{"formula": "an O vacancy near the interface of amorphous SiO2 on amorphous InGaZnO4 (model 2)", "case": "0.4 Å into the amorphous SiO2 from interface 1, at a site bonded to 2 In + 1 Si", "xc": "HISS", "remark": "one site in one model; includes a wider rearrangement of the stack; the same calculation in HSE06 missed its lab check", "E(+2/0) − EV, with EV of amorphous InGaZnO4 [eV]": 2.11}
{"formula": "complex of one oxygen vacancy and 2 hydrogen atoms near the a-Al2O3/a-InGaZnO4 interface", "case": "1.2 angstroms inside the Al2O3 (amorphous) from interface 1", "xc": "HISS", "remark": "one site in one model; a metastable level in HSE06; the passivant doesn't stay bonded at the defect; includes a wider rearrangement of the stack; its depth differs with its charge; the same calculation in HSE06 missed its lab check", "E(+3/+2) − EV, with EV of amorphous InGaZnO4 [eV]": 2.34}